formula  space group  case  method  remark  result
Pb4Bi3Fe2Cr3O16  C2  temperature: 300  Boltzmann equation in PET-OMat, on a structure that the potential relaxed and DFT didn't  without scattering by spins  orientationally averaged κph at T = 300 K from the BTE with MLIP force constants 0.86 W/(m K); κL along the highest-κL direction (BTE, MLIP, 300 K) 1.05 W/(m K); lattice contribution to the thermal conductivity at 300 K, minimized over direction (Boltzmann equation, ML interatomic potential) 0.60 W/(m K); highest-to-lowest directional ratio of lattice thermal conductivity κl at 300 K obtained by solving the BTE with a machine learning potential (MLP) 1.76; directionally averaged lattice thermal conductivity κL of the isotopically pure crystal at 300 K from the phonon BTE with an ML potential 0.86 W/(m K); phonon thermal conductivity along a at 300 K from the BTE with MLIP force constants 1.05 W/(m K)
GaGeAs  P3m1  -  hybrid DFT (HSE06)  -  calculated band-gap energy 0.87 eV
MgZnSb4  Pc  temperature: 900, bands: hse06, carriers: holes, doping: 19  strained cells' stresses (r2SCAN)  -  longitudinal elastic stiffness given to AMSET 63 GPa
Tm3S4  I4/mmm  -  r2SCAN+rVV10  4f moments left out  magnetic moment 0.00 Bohr magnetons per atom